Simulation summary

- orthorhombic Fe₃NiB₂ in Fmm2: DFT-LDA near-Fermi-level density of states (DOS, window half-width ≈ 0.2 eV) 0.916 states/eV per atom, spin polarization near the Fermi level -21.12 %, maximum site-projected spin moment 1.901 Bohr magnetons
- Mg2WAu3 in P4/mmm: MACE-MPA-0 (machine-learned potential) bulk modulus B0 123 GPa
- rhombohedral ordered Rb₀.₅K₀.₅H in R3m: HSE06 hybrid DFT computed VBM–CBM gap 4.23 eV
- rhombohedral Cd₃Hg₂STe₄ in R3m: HSE06 hybrid DFT electron band mass 0.06 m₀
- tetragonal Sc₃PdAg₂ in P4/mmm: TM cell volume per atom 19.0 Å3/atom
- FeSi2 in Fm-3m, -0.5% biaxial strain in the (111) plane: HSE06 hybrid DFT computed VBM–CBM gap 0.00 eV [experiment: unstrained FeSi2 (β, Cmce): band gap = 0.85 eV (direct)]
- rhombohedral LaNiAl₄Ge₂ in R3̄m, +1% (0001) biaxial strain: HSE06 hybrid DFT computed VBM–CBM gap 0.00 eV
- cubic AgAu₃In₈ in Pm3̄m: r²SCAN+rVV10 (remark: doubtful: it includes the strain energy of another functional's geometry) mixing energy relative to AuIn₂ and AgIn₂ in the Fm3̄m structure 0.892 meV atom⁻¹
- tetragonal ZrTiLiIn in P4mm: rSCAN (remark: doubtful: it includes the strain energy of another functional's geometry) formation energy per atom 0.02 eV per atom
- orthorhombic ordered Lu₂Se₁.₅S₁.₅ in Pmc2₁: DFT (PBEsol) electron band mass 0.32 m₀
- monoclinic Cu₂HgSiSeS₂Te in Cm, uniaxial strain ε = -1% along [100]: HSE06 hybrid DFT computed minimum direct energy gap 1.268 eV, strain energy per atom 0.678 meV atom⁻¹, applied uniaxial stress (σ > 0 for tension) -0.985 GPa
- tetragonal ordered Sc₀.₅Al₀.₅N in P4/nmm, external pressure of 3 GPa: GLLB-SC computed VBM–CBM gap 1.58 eV
- monoclinic Cd₆SSe₂Te₃ in Pm: BEEF-vdW electron band mass 0.06 m₀
- Ca2GaAl in Cmcm: DFT-LDA near-Fermi-level density of states (DOS, window half-width ≈ 0.2 eV) 0.658 states/eV per atom
- monoclinic Cs₂KRbAg₂P₂ in Pm: r2SCAN meta-GGA ε∞ (isotropic average) 5.925, n_avg (long-wavelength limit, mean over directions) 2.434
- tetragonal TaRh₂Al in P4/mmm: DFT-LDA (remark: without LO-TO splitting) highest optical phonon frequency at Γ 349 cm-1
- trigonal TiPtS₂Se₂ in P3̄m1, external pressure of 3 GPa: HISS (remark: doubtful) computed minimum direct energy gap 0.911 eV
- monoclinic MgZn₂Cl₆ in C2/m, at the lattice parameters of MgCd₂Cl₆: HSE06+D3(BJ) lowest zone-center optical phonon frequency (negative if imaginary) 56.74 cm-1
- rhombohedral BaCuZnAl in R3m: DFT (PBEsol) lowest zone-center optical phonon frequency (negative if imaginary) 63.15 cm-1, ab-plane electron-phonon resistivity at 300 K 22.02 μΩ·cm, c-axis electron-phonon resistivity at 300 K 64.70 μΩ·cm, EPC constant λ 0.536, mean free path of electrons at 300 K 6.782 nm
- hexagonal ScPtGa in P6̄2m: HSE06 hybrid DFT computed VBM–CBM gap 0.00 eV
- tetragonal MnAlSn in I4mm: sX-LDA computed minimum direct energy gap 1.690 eV
- monoclinic La₂SbTe in C2/m: SCAN near-Fermi-level density of states (DOS, window half-width ≈ 0.4 eV) 0.463 states/eV per atom
- hexagonal CrGe₂ in P6₂22: DFT (PBEsol) cell volume per atom 13.5 Å3/atom
- tetragonal MgSc₂CSb in P4/mmm: DFT (PBEsol) computed VBM–CBM gap 0.00 eV